First-principles data

With DFT-PBEsol, we obtain for CoAg3C6N6 (space group P-31m) an energy of formation of 0.42 eV/atom.
Calculations on Mn5Pd (space group #164) with DFT-r2SCAN (remark: doubtful) yield an energy of formation of 0.56 eV/atom.
Calculations on Fe5Ir (space group #65) with PET-OMat-S (machine-learned potential) yield an energy of formation of -0.03 eV/atom.
With PET-OMat-S (machine-learned potential), we obtain for Mn2CoZnC (space group #123) an energy of formation of -0.09 eV/atom.
Calculations on In2AlPAs2 (space group Pm) with DFT (LDA) (remark: doubtful: it includes the strain energy of another functional's geometry) yield an energy of formation of -0.29 eV/atom.
With DFT-PBEsol, we obtain for Y2NBi (space group #129) an energy of formation of -1.40 eV/atom.
Calculations on Ba2LuRuO6 (space group Fm-3m) (started as R-3) with MACE-MPA-0 (machine-learned potential) (remark: not the ground state) yield an energy of formation of -2.63 eV/atom.
Calculations on Ta2Si (space group #140) with SG4 yield an energy of formation of -0.66 eV/atom. When Ta2Si (I4/mcm) is measured, the formation enthalpy is -126 kJ/mol (298 K).
With PET-OMAD-S (machine-learned potential), we obtain for ordered Ti3Sc0.5In0.5N (space group #123) an energy of formation of -0.90 eV/atom.
With DFT-r2SCAN, we obtain for HgAsN (space group P3m1) an energy of formation of 0.45 eV/atom.
With DFT-r2SCAN, we obtain for HfVAg (space group #129) an energy of formation of 0.01 eV/atom.
Calculations on C18H10Cl2O2S2 (space group P21/c) with r2SCAN+D3(BJ)-ATM yield an energy of formation of -0.16 eV/atom.
With MACE-MPA-0 (machine-learned potential), we obtain for LaSc3As4S4 (space group #6) an energy of formation of -1.32 eV/atom.
Calculations on Ag2SbGaTe4 (space group #39) with PET-MAD-S 1.6 (machine-learned potential) yield an energy of formation of -0.12 eV/atom.
With MACE-MPA-0 (machine-learned potential), we obtain for Cs2Al2Se3S (space group Pm) an energy of formation of -1.22 eV/atom.
Calculations on MgNa2SnSe4 (space group I-4) with r2SCAN+SOC yield an energy of formation of -1.06 eV/atom.